Simulation summary

Within DFT-r2SCAN, tungsten trioxide [P4/nmm] is found to have a bulk modulus K of 165 GPa. Measurements on WO3 (P21/c) find a bulk modulus of 27 GPa. Within DFT-PBEsol, Cs4Br3Cl [Im-3m] is found to have a bulk modulus K of 16 GPa.